Simulation summary

* 4H-carborundum, Ti-Mg pair (TiSi–MgSi), 4H polytype, -2 charge state, Si site with 4 C neighbors at 1.88–1.89 Å: DFT (r2SCAN) (remark: such values missed their lab check) initial-state Si 2p binding-energy shift from the perfect crystal (one atom 2.7 Å from the defect's centre, the higher in value of 2 sorts there) -0.89 eV, initial-state C 1s binding-energy shift from the perfect crystal (one atom 3.4 Å from the defect's centre) -1.06 eV, initial-state Si 2p binding-energy shift from the perfect crystal (one atom 3.4 Å from the defect's centre) -0.94 eV, initial-state Si 2p binding-energy shift from the perfect crystal (one atom 3.5 Å from the defect's centre) -0.65 eV, initial-state C 1s binding-energy shift from the perfect crystal (one atom 3.5 Å from the defect's centre) -1.91 eV, initial-state Si 2p binding-energy shift from the perfect crystal (one atom 4.0 Å from the defect's centre) -0.93 eV